First-principles data

| Compound | Space group | Case | Functional | Remark | Result |
|---|---|---|---|---|---|
| PdIrAs4 | P2_1/c, #14 | H interstitial | r2SCAN+rVV10 | - | binding energy Eb of one inserted H atom -0.29 eV; effective volume of one added hydrogen atom 2.4 Å3; ΔM_tot of the cell on adding one H atom 0.00 μ_B |
| Ga2NiMg | Cmcm, #63 | H interstitial | DFT-r2SCAN | - | binding energy Eb of one inserted H atom -0.29 eV; effective volume of one added hydrogen atom 2.5 Å3; ΔM_tot of the cell on adding one H atom 0.00 μ_B |
| TiTaCN | P4/mmm | interstitial H | DFT-r2SCAN | - | binding energy Eb of one inserted H atom -2.16 eV; effective volume of one added hydrogen atom 3.7 Å3; ΔM_tot of the cell on adding one H atom 0.00 μ_B |
| NiLuB4 | Pbam, #55 | H interstitial | DFT-r2SCAN | - | binding energy Eb of one inserted H atom -1.08 eV; effective volume of one added hydrogen atom 2.4 Å3; ΔM_tot of the cell on adding one H atom 0.00 μ_B |
| Pt5SrGe2 | Immm, #71 | H interstitial | DFT-r2SCAN | - | binding energy Eb of one inserted H atom -0.06 eV; effective volume of one added hydrogen atom 4.1 Å3; ΔM_tot of the cell on adding one H atom 0.00 μ_B |
| L12 FePd3 | Pm-3m | interstitial H | DFT-r2SCAN | in a cell of 8 atoms | binding energy Eb of one inserted H atom -0.07 eV; effective volume of one added hydrogen atom 4.6 Å3 |
| Ca6Pd16Al7 | Fm-3m | interstitial H | DFT-r2SCAN | - | binding energy Eb of one inserted H atom 1.01 eV; effective volume of one added hydrogen atom -4.5 Å3; ΔM_tot of the cell on adding one H atom 0.00 μ_B |
| VAlB4 | Cmcm | interstitial H | DFT-r2SCAN | in a cell of 24 atoms | binding energy Eb of one inserted H atom -2.01 eV; effective volume of one added hydrogen atom 2.9 Å3 |
| In4PbTe3 | I4/mcm, #140 | H interstitial | r2SCAN+rVV10 | in a cell of 16 atoms, may include the filling of a band | binding energy Eb of one inserted H atom -0.45 eV |
| Al8Tc9Ge10 | Cm, #8 | H interstitial | DFT-r2SCAN | - | binding energy Eb of one inserted H atom -1.11 eV; effective volume of one added hydrogen atom 3.8 Å3; ΔM_tot of the cell on adding one H atom 0.00 μ_B |
| Al2Si2O7 | P-1 | interstitial H | DFT-r2SCAN | - | binding energy Eb of one inserted H atom -3.75 eV; effective volume of one added hydrogen atom 3.6 Å3; ΔM_tot of the cell on adding one H atom 1 μ_B |
| Sn3PtIr2 | P6_3/mcm, #193 | H interstitial | DFT-r2SCAN | - | binding energy Eb of one inserted H atom -0.50 eV; effective volume of one added hydrogen atom 4.0 Å3; ΔM_tot of the cell on adding one H atom 0.00 μ_B |